Q: What does WC give for Au2Nb3S6Te (#189)?
A: The density of states within about 0.4 eV of the Fermi level is 0.377 states/eV per atom.

Task: estimate the PBEsol result for Ti7TaSiC3 (#8).
Answer: density of states within about 0.4 eV of the Fermi level 0.676 states/eV per atom

Q: What does r2SCAN give for WMo2N3 (#36) (at 10 GPa)?
A: The density of states within about 0.4 eV of the Fermi level is 0.433 states/eV per atom.

Task: estimate the PBEsol result for MnFe2Ni3 (C2/m) (-0.5% biaxial strain in the (100) plane).
Answer: density of states within about 0.4 eV of the Fermi level 1.070 states/eV per atom, spin polarisation near the Fermi level 10.36 %, largest spin moment on one atom 2.515 μB, energy relative to the unstrained cell 0.517 meV/atom and mean in-plane stress, positive in tension -1.580 GPa

Task: estimate the TPSS result for HfZr2N3 (#12) (-3% uniaxial strain along [001], other dimensions held).
Answer: density of states within about 0.4 eV of the Fermi level 0.308 states/eV per atom

Q: What does GFN1-xTB (tight binding) give for ordered Sn0.5Si0.5Ge4C (#8)?
A: The density of states within about 0.4 eV of the Fermi level is 0.352 states/eV per atom.

Q: What does PBE give for Li8TaO6 (#148) (remark: doubtful)?
A: The density of states within about 0.4 eV of the Fermi level is 0.287 states/eV per atom.

Q: What does PBEsol give for CoNiSi4 (#12) (+1.5% biaxial strain in the (001) plane)?
A: The density of states within about 0.4 eV of the Fermi level is 0.192 states/eV per atom, the energy relative to the unstrained cell is 4.681 meV/atom and the mean in-plane stress, positive in tension is 3.845 GPa.

Task: estimate the PBEsol result for Co3Pt2Si10 (#139) (-0.5% biaxial strain in the (100) plane).
Answer: density of states within about 0.4 eV of the Fermi level 0.234 states/eV per atom, energy relative to the unstrained cell 0.663 meV/atom and mean in-plane stress, positive in tension -1.498 GPa

Q: What does vdW-DF-C09 give for Ta6PtAl (#115) (on the lattice of Mo6PtAl)?
A: The density of states within about 0.4 eV of the Fermi level is 0.788 states/eV per atom.

Q: What does GFN1-xTB (tight binding) give for luberoite (Pt5Se4)?
A: The density of states within about 0.4 eV of the Fermi level is 0.433 states/eV per atom.

As measured, CrSb (P63/mmc) has an ordered moment of 2.84 μB (for Cr, 290 K).
Task: estimate the PBE result for NiAs-type CrSb (#194).
Answer: density of states within about 0.4 eV of the Fermi level 0.583 states/eV per atom, spin polarisation near the Fermi level 27.62 % and largest spin moment on one atom 2.609 μB

Task: estimate the rSCAN result for TiTaSi4 (#12) (+1% biaxial strain in the (001) plane).
Answer: density of states within about 0.4 eV of the Fermi level 0.390 states/eV per atom, energy relative to the unstrained cell 2.115 meV/atom and mean in-plane stress, positive in tension 2.490 GPa

Task: estimate the PBE+D3(BJ) result for Bi2Sr2CdCu2O8 (#139) (remark: doubtful).
Answer: density of states within about 0.4 eV of the Fermi level 0.168 states/eV per atom

Q: What does PBEsol give for RuNi3Si8 (Cmmm) (+0.5% biaxial strain in the (001) plane)?
A: The density of states within about 0.4 eV of the Fermi level is 0.241 states/eV per atom, the energy relative to the unstrained cell is 0.556 meV/atom and the mean in-plane stress, positive in tension is 1.325 GPa.

Task: estimate the PW91 result for Au2CuGe3 (#164) (+1.5% biaxial strain in the (0001) plane).
Answer: density of states within about 0.4 eV of the Fermi level 0.369 states/eV per atom